transition-state theory on r2SCAN+rVV10 run on Sn monomer on Cu(100) (remark: this method missed its lab check on barriers; the prefactor is assumed, and may be tenfold off) finished: atomic exchange rate per path, adatom with surface atom, at 25 °C = 0.0051 s⁻¹, atomic exchange rate per path, adatom with surface atom, at 100 °C = 4.5 s⁻¹, atomic exchange rate per path, adatom with surface atom, at 250 °C = 10000 s⁻¹, atomic exchange rate per path, adatom with surface atom, at 400 °C = 760000 s⁻¹
transition-state theory on PBEsol run on isolated Cu adatom on a pseudomorphic Co monolayer on Rh(111) (remark: not checked against measurements; the added element's arrangement is assumed; the prefactor is assumed, and may be tenfold off) finished: atomic exchange rate per path, adatom with surface atom, at 25 °C = 800 s⁻¹, atomic exchange rate per path, adatom with surface atom, at 100 °C = 65000 s⁻¹, atomic exchange rate per path, adatom with surface atom, at 250 °C = 9.7e+06 s⁻¹, atomic exchange rate per path, adatom with surface atom, at 400 °C = 1.6e+08 s⁻¹
transition-state theory on r2SCAN+rVV10 run on single Co adatom on Al(111) with Si in a quarter of its top layer (remark: not checked against measurements; the adatom is metastable, as it's lower once it enters or rearranges the surface; it's partly embedded in the top layer; the added element's arrangement is assumed; the prefactor is assumed, and may be tenfold off; only a scale, as the barrier is under 3 kT) finished: atomic exchange rate per path, adatom with surface atom, at 25 °C = 1.4e+12 s⁻¹, atomic exchange rate per path, adatom with surface atom, at 100 °C = 2.4e+12 s⁻¹, atomic exchange rate per path, adatom with surface atom, at 250 °C = 4.7e+12 s⁻¹, atomic exchange rate per path, adatom with surface atom, at 400 °C = 7.3e+12 s⁻¹
transition-state theory on PBEsol run on Ta monomer on Au(111) (remark: the same calculation in r2SCAN+rVV10 missed its lab check on barriers; the adatom is metastable, as it's lower once it enters or rearranges the surface; the prefactor is assumed, and may be tenfold off) finished: atomic exchange rate per path, adatom with surface atom, at 25 °C = 1.2e+08 s⁻¹, atomic exchange rate per path, adatom with surface atom, at 100 °C = 1.4e+09 s⁻¹, atomic exchange rate per path, adatom with surface atom, at 250 °C = 2.3e+10 s⁻¹, atomic exchange rate per path, adatom with surface atom, at 400 °C = 1.2e+11 s⁻¹